Computed values

Compound & Space group & System & Theory & Remark & E$_f$ [eV/atom] & experiment \\
\hline
Ba$_2$ZrTiO$_6$ & Pmm2, orthorhombic & relaxed from a Pmm2 structure & GGA-PBEsol & - & -3.28 & - \\
ordered Hf$_{0.5}$Zr$_{0.5}$O$_2$ & Pmn2$_1$, orthorhombic & - & GGA-PBEsol & doubtful: it includes the strain energy of another functional's geometry & -3.59 & - \\
V6PtPd & P4/mmm & - & GGA-PBEsol & doubtful: it includes the strain energy of another functional's geometry & -0.17 & - \\
W2MoSi6 & C222 & - & GGA-PBE & - & -0.34 & - \\
Al$_2$B$_2$N$_3$Sb & P-6m2, hexagonal & - & rev-vdW-DF2 & - & 1.96 & - \\
Cd2AsI & R3m & - & SevenNet-l3i5+D3(BJ) (machine-learned potential) & - & -0.29 & - \\
Fe$_2$MnPtNi$_4$ & Pmm2, orthorhombic & - & GGA-PBEsol & not the ground state & -0.06 & - \\
Dy$_3$Cr$_2$B$_2$C$_3$ & I4/mmm, tetragonal & - & GGA-PBE & - & -0.21 & - \\
trigonal BaSi2 & P-3m1 & - & GGA-PBE & - & -0.37 & BaSi2 (Pnma): formation enthalpy -36.6 kcal/mol (298 K) \\
YNbO4 & Cmmm & - & GGA-PBEsol & - & -3.11 & - \\
Ge2Sb2Te5 & Cm & - & optB88-vdW & - & -0.07 & Ge2Sb2Te5 (layered tetradymite-like, P-3m1): formation enthalpy -96.16 kJ/mol (298 K, silver-saturated, extrapolated from 455-505 K, EMF of galvanic cells) \\
TaWO4 & Cmmm & - & rSCAN & doubtful: it includes the strain energy of another functional's geometry & -2.40 & - \\
SnSi$_2$Ge$_3$ & P3m1, trigonal & - & GGA-PBEsol & - & 0.07 & - \\
MoTiSe$_3$Te & - & freestanding sheet & GGA-PBEsol & - & -0.67 & - \\
MgSnO2 & P4mm & - & r²SCAN & doubtful: it includes the strain energy of another functional's geometry & -1.89 & - \\
In$_3$Ag$_5$ & Pm, monoclinic & - & SevenNet-0 (machine-learned potential) & - & -0.03 & - \\
Ti$_6$C$_5$ & C2/m, monoclinic & - & PET-OMAD-S (machine-learned potential) & - & -0.94 & - \\
In$_3$As$_2$Sb & Imm2, orthorhombic & - & PET-OMat-S (machine-learned potential) & - & -0.18 & - \\
ordered Si$_{0.5}$Sn$_{0.5}$ & Pmma, orthorhombic & - & LDA & - & 0.33 & - \\
Pd3Ag2Cu7 & P-4m2 & - & PET-OMat-S (machine-learned potential) & - & -0.06 & - \\
Si4C3Ge & P3m1 & - & r2SCAN+rVV10 & doubtful: it includes the strain energy of another functional's geometry & 0.03 & - \\
Sb$_4$NI & P3m1, trigonal & - & SevenNet-l3i5 (machine-learned potential) & doubtful: it includes the strain energy of another functional's geometry & 0.35 & - \\
Mo$_2$Pt$_2$Cu & I4mm, tetragonal & - & RPBE & - & -0.16 & - \\
LaCo2C2 & I4/mmm & - & GGA-PBEsol & - & -0.24 & - \\